Calculated properties

Calculations on Li3GeSb3Te7 (R3) (temperature: 600, bands: hse06, carriers: electrons, doping: 19) with phonons at Γ and the response to a field (r2SCAN) yield a zero-frequency dielectric constant ε(0) given to AMSET of 102.3 and an effective POP energy of 17 meV.
With AMSET (r2SCAN's bands fitted to HSE06's, with spin-orbit coupling), we obtain for Ba₂ZnSe₃ (#62) (temperature: 300, bands: hse06, carriers: holes, doping: 19) a thermoelectric power from AMSET for 10¹⁹ holes/cm³ at 300 K of 264 uV/K.
With Boltzmann transport at a constant relaxation time (r2SCAN's bands fitted to HSE06's, with spin-orbit coupling), we obtain for α-As₄S₄ a power factor S²σ at optimal electron doping at 600 K for a relaxation time of 10 fs of 12.2 μW/(cm K²), a (S²σ)_max for electron doping along the highest-PF axis (CRTA, τ = 10 fs, T = 600 K) of 18.5 μW/(cm K²), a p-type PF_max (600 K, τ = 10 fs) of 13.6 μW/(cm K²), a peak thermoelectric power factor (PF) for holes along the most favourable axis at 600 K with a constant relaxation time of 10 fs of 17.7 μW/(cm K²), an electron conductivity effective mass at n = 10²¹ cm⁻³ and 600 K of 3.12 mₑ and a S (n-type, 10²¹ cm⁻³, 600 K, constant τ) of -92 uV/K.
Calculations on CrN2 (P63/mmc) with Boltzmann equation in r2SCAN yield a κ_L,max/κ_L,min at 300 K (r2SCAN, BTE) of 1.23, a minimum over directions of the lattice thermal conductivity κ_l at 300 K from r2SCAN Boltzmann transport of 165.84 W/(m K), a r2SCAN average phonon linewidth-to-frequency ratio at 300 K of 0.2 % and a direction-averaged lattice contribution to the thermal conductivity at 300 K from Boltzmann transport theory at the r2SCAN level of 178.56 W/(m K).
Calculations on CaTi₄N₅ (#166) with r2SCAN meta-GGA yield a spectral bandwidth of optical hyperbolicity of 0.02 eV, a chroma in the L*a*b* color space of 21, a L* of 52, an a* of 21, a b* component in CIE L*a*b* color space of -2 and a lowest principal plasma energy of 2.55 eV.
With r2SCAN meta-GGA, we obtain for the (101) surface plane of LiNi₂P₂ (#139) (no spin) a γ_surf of 0.94 J m⁻².
With r2SCAN meta-GGA, we obtain for Sc₃Mg₇N₂ (#164) a shear modulus μ of 36 GPa and an elastic modulus of 91 GPa.
With HSE06 hybrid DFT, we obtain for Tl2ZnSiSe4 (I-42m) a magnetic moment of 0.00 μB/atom.
Calculations on NaLa2FeO6 (P21/c) with r2SCAN+U with independent particles and r2SCAN+U's gap, where absorption reaches 1 per μm (remark: by direct transitions alone, 0.17 eV above the indirect gap) yield a photon energy at which the absorption coefficient reaches 1 μm⁻¹ of 1.78 eV.
Calculations on the (11-27) surface plane of Tl₂SrSb₄Si₄O₂₀ (#162) with r2SCAN+rVV10 yield a γ_surf of 1.26 J m⁻².
Calculations on the (10-13) surface plane of CsBaSb (#194) with r2SCAN meta-GGA yield a γ_surf of 0.34 J m⁻².
With r2SCAN+rVV10, we obtain for BaSr₃Zn₄Sn₁₉ (#146) a κ_lat along the a axis at 300 K from the phonon Boltzmann equation in r2SCAN of 0.31 W/(m K), a lattice thermal conductivity along the b axis at 300 K (BTE, r2SCAN) of 0.31 W/(m K), a lattice thermal conductivity along the c axis at 300 K (BTE, r2SCAN) of 0.32 W/(m K), a phonon MFP at 50% of cumulative κ_L at 300 K from the Boltzmann transport equation with r2SCAN of 4.1 nm, a directionally averaged lattice thermal conductivity κ_l at 300 K for a monoisotopic composition (Peierls–Boltzmann equation, r2SCAN) of 0.31 W/(m K) and a four-phonon contribution to the total scattering rate of heat-carrying phonons at 300 K (BTE, r2SCAN) of 17.0 %.
With r2SCAN+rVV10, we obtain for Li₃Ti₄PdPt₃In₃Sn (#160) a volume per atom of 16.5 Å^3/atom.
Calculations on SiN (#61) with r2SCANh yield an enthalpy of formation of -0.98 eV/atom.
With r2SCAN meta-GGA, we obtain for Mo2OsAl4B2 (Cmmm) an enthalpy of formation of -0.53 eV/atom.
With r2SCAN meta-GGA, we obtain for Ag₈Zn₃Si₂ (#217) a volume per atom of 16.4 Å^3/atom.